Crystal & Space group & Functional & Remark & Result \\
\hline
Ni$_3$LiSi & No. 63 & DFT-r2SCAN & - & ε″ (interband, 0.5 eV) 87; ε″ (interband, 0.75 eV) 37; ε″ (interband, 1 eV) 23; ε″ (interband, 1.25 eV) 19; ε″ (interband, 1.5 eV) 17; ε″ (interband, 2 eV) 15 \\
GaZn$_6$Ca$_2$ & No. 164 & DFT-r2SCAN & - & worst-axis resistivity scaling figure of merit ρ$_0$ × λ 15.6 ×10⁻¹⁶ Ω m² \\
Y$_8$GeAs$_4$S$_3$ & No. 166 & DFT-r2SCAN & - & bulk modulus 84 GPa \\
Ga$_4$Pd$_2$Sc$_3$ & No. 12 & DFT-r2SCAN & - & main component V$_{zz}$ of the EFG tensor at Pd 6.66 ×10²¹ V/m²; asymmetry parameter of the electric field gradient at Pd 0.19; magnitude of e²qQ/h at the Pd site 106 MHz; Pd NQR frequency ν$_{NQR}$ (highest line) 31.7 MHz \\
In$_4$K & No. 139 & DFT-r2SCAN & - & closest In–In contact distance 2.86 angstrom; shortest K–In distance 3.71 angstrom \\
GaIn$_4$Mg & No. 47 & DFT-r2SCAN & - & free-carrier plasma energy without interband screening 8.02 eV; minimum Drude plasma frequency over polarization directions 7.01 eV; first (lowest) plasmon energy 11.55 eV; −ε′/ε″ (633 nm) 1.9; solar absorptivity of the opaque material 13 %; fraction of daylight transmitted by a 10-nm-thick film 13 % \\
BiYLaTe & No. 160 & r2SCAN+rVV10 & - & width of the hyperbolic region 0.00 eV; avg. Im ε$_{inter}$ for λ from 800 to 2500 nm 1.3 \\
GaCoV$_6$ & No. 200 & DFT-r2SCAN & metallic, and in good metals electrons carry most of the heat & B/G 2.12; P-wave velocity V$_P$ 6.88 km/s; speed of sound (transverse waves) 3.70 km/s; mean sound speed 4.13 km/s; T$_D$ 526 K; minimal lattice thermal conductivity (k$_{min}$) 1.5 W/mK \\
VTeF$_2$ & No. 13 & r2SCAN+U+rVV10 & - & electronic density of states N(E$_F$) with SO coupling 0.17 per eV per atom \\
Zn$_4$Au$_2$Pt & No. 65 & DFT-r2SCAN & - & ε″ (interband, 0.5 eV) 95; ε″ (interband, 0.75 eV) 64; ε″ (interband, 1 eV) 33; ε″ (interband, 1.25 eV) 25; ε″ (interband, 1.5 eV) 18; ε″ (interband, 2 eV) 11 \\
PmSI & No. 166 & r2SCAN+rVV10 & 4f levels left out & energy above the convex hull 0.0 meV/atom; calculated density 5.07 g/cc; ΔE$_f$ with SOC -2.073 eV atom⁻¹ \\
C$_7$H$_4$N$_2$O$_2$S$_2$ & No. 14 & r2SCAN+rVV10 & - & electron effective mass 14.00 m₀ \\